Q: What does r2SCAN+rVV10 give for LiInTe2 (lithium indium telluride) (R-3m)?
A: The calculated Eg is 0.0 eV.
As measured, LiInTe2 (chalcopyrite, I-42d) has a band gap of 1.46 eV.

Task: estimate the DFT-r2SCAN result for ZnCr4N3 (Cmcm).
Answer: ρ 6.32 g/cm^3, cohesive energy 4.34 eV/atom and density of states at the Fermi level 0.255 per eV per atom

Q: What does DFT-r2SCAN give for Zr2TaNb2Mn6Fe2Al2 (I-4)?
A: The magnetic moment per atom is 0.0 Bohr magnetons per atom.

Task: estimate the r2SCAN+U result for Ni3Fe2O6 (C2/m).
Answer: bulk elastic modulus 170 GPa

Task: estimate the r2SCAN, Reuss's bound at 300 K result for CaSeO4 (calcium selenate) (I41/a).
Answer: r2SCAN Reuss-averaged bulk modulus at 300 K 79.7 GPa

Q: What does DFT-r2SCAN give for Ga5RuO4 (P-42m)?
A: The formation energy is -1.2 eV/atom.

Q: What does r2SCAN+rVV10 give for ScCoNi3As4 (P3m1)?
A: The cell volume per atom is 15 A^3/atom.

Q: What does DFT-r2SCAN give for InZr2SiN5 (Pnma)?
A: The cell volume per atom is 12 A^3/atom.

Task: estimate the r2SCANh result for Na2HfS3 (C2/c).
Answer: calculated Eg (direct) 3.33 eV, ρ 4.29 g/cm^3 and formation energy with respect to competing phases -193 meV atom⁻¹

Q: What does r2SCAN+rVV10 give for Ru2SO6 (P212121)?
A: The maximum local magnetic moment is 0.54 μB, the μ0M is 0.00 T and the Fermi-level spin polarization magnitude is 0.00 %.

Q: What does r2SCAN+rVV10 give for B3C2N3 (R-3c)?
A: The formation energy is -1.0 eV/atom.

Task: estimate the DFT-r2SCAN result for BaZn2S3 (Cc).
Answer: magnetic moment per atom 0.0 Bohr magnetons per atom